crystal; symmetry; system; theory; remark; result
Cu; Fm-3m; Fe on Cu's site at the coherent twin boundary on (111); DFT-r2SCAN; "not checked against measurements; an electronic state is unsure"; "E_seg at the site nearest the fault plane, negative for binding 0.036 eV; minimum segregation energy among sites near the fault, negative if attractive 0.001 eV"
titanium disilicide; Fddd, No. 70; Fe on Ti's site at the stacking fault on (001), displacement vector 1/4[110], lattice parameters b < a < c; RPBE on r2SCAN geometries; "not checked against measurements; this method finds another magnetic state"; "E_seg at the site nearest the fault plane, negative for binding -0.076 eV; minimum segregation energy among sites near the fault, negative if attractive -0.110 eV"
silicon; Fd-3m, No. 227; Al on Si's site at the coherent twin boundary on (111), q = 0, including its carrier, as in heavily doped material; r2SCAN (VASP); not checked against measurements; E_seg at the site nearest the fault plane, negative for binding -0.063 eV
aluminum phosphide; F-43m, No. 216; Y on Al's site at the intrinsic stacking fault on (111), net charge 0 e; HSE06 on r2SCAN geometries (VASP); not checked against measurements; E_seg at the site nearest the fault plane, negative for binding -0.150 eV
gallium nitride; P63mc, No. 186; interstitial Li at the I2 stacking fault on (0001), net charge +1 e; DFT-r2SCAN; not checked against measurements; minimum segregation energy over sites in the planar fault, for the side of the polar fault on which the defect has the lower energy, negative if bound to the fault -0.251 eV
ruthenium; P63/mmc, No. 194; Pb on Ru's site at the top of the slip by 1/3[-12-10] on (10-10); DFT-r2SCAN; not checked against measurements; E_seg at the site nearest the fault plane, negative for binding -0.951 eV
MnP-type RhSi(011) slab in which one Rh atom 0.8 Å below the Si-terminated surface is replaced by In; -; lattice parameters b < a < c, In moves off the lattice site on relaxation; r2SCAN+rVV10 on rescaled rev-vdW-DF2 geometries; "the same calculation in rev-vdW-DF2 missed its lab check on pure metals; reference state: a whole plane shifted sideways, so it may depend on the slab's size"; energy change on moving the impurity to this site from an equivalent site 3.3 Å below the surface -1.09 eV
Pt; Fm-3m; Mg on Pt's site at the coherent twin boundary on (111); RPBE on r2SCAN geometries; not checked against measurements; "E_seg at the site nearest the fault plane, negative for binding 0.008 eV; minimum segregation energy among sites near the fault, negative if attractive -0.045 eV"
gallium phosphide; F-43m, No. 216; C on P's site at the intrinsic stacking fault on (111), net charge -1 e; r2SCAN (VASP); "not checked against measurements; uncertain by about 0.005 eV from the potential step across the fault"; "dopant segregation energy at the site closest to the fault plane, taken from the side of the polar fault with the lower dopant energy, negative values meaning segregation is favored 0.055 eV; minimum segregation energy over sites near the planar fault, for the side of the polar fault on which the defect has the lower energy, negative if bound to the fault 0.003 eV"
AlN; P63mc; Sn on Al's site at the I2 stacking fault on (0001), charge +1; DFT-r2SCAN; not checked against measurements; "dopant segregation energy at the site closest to the fault plane, taken from the side of the polar fault with the lower dopant energy, negative values meaning segregation is favored 0.145 eV; minimum segregation energy over sites near the planar fault, for the side of the polar fault on which the defect has the lower energy, negative if bound to the fault -0.001 eV"
aluminum; Fm-3m, No. 225; Nb on Al's site at the top of the slip by 1/6[11-2] on (111); PBEsol on r2SCAN geometries; "not checked against measurements; the reference site may not be converged"; E_seg at the site nearest the fault plane, negative for binding 0.036 eV
tungsten; Im-3m, No. 229; W vacancy at the coherent twin boundary on (112); RPBE on r2SCAN geometries; "not checked against measurements; the reference site may not be converged"; "E_seg at the site nearest the fault plane, negative for binding 0.289 eV; minimum segregation energy among sites near the fault, negative if attractive -0.457 eV"
germanium; P63/mmc, No. 194; S on Ge's site at the I3 (T2) stacking fault on (0001), net charge 0 e; PBEsol on rescaled r2SCAN geometries (VASP); "not checked against measurements; a lower structure may be missing"; E_seg at the site nearest the fault plane, negative for binding 0.103 eV
gallium antimonide; F-43m, No. 216; interstitial H at the coherent twin boundary on (111), rotation-type twin, total supercell charge +1; DFT-r2SCAN; not checked against measurements; minimum segregation energy over sites in the planar fault, for the side of the polar fault on which the defect has the lower energy, negative if bound to the fault -0.060 eV
SiC; P63mc; Hf on Si's site at the stacking fault (4,1) on (0001), 4H polytype, Zhdanov numbers counted towards the Si face, charge 0; HSE06 on r2SCAN geometries (VASP); not checked against measurements; "ΔE_seg = E(site nearest fault plane) − E(bulk cubic site) 0.204 eV; segregation energy at the most favorable site near the fault (relative to the bulk cubic site, negative if bound) 0.010 eV"
zinc oxide; P63mc, No. 186; Cu on Zn's site at the I2 stacking fault on (0001), net charge -1 e; DFT-r2SCAN; "not checked against measurements; the charge may not stay on the guest"; "dopant segregation energy at the site closest to the fault plane, taken from the side of the polar fault with the lower dopant energy, negative values meaning segregation is favored 0.048 eV; minimum segregation energy over sites near the planar fault, for the side of the polar fault on which the defect has the lower energy, negative if bound to the fault 0.026 eV"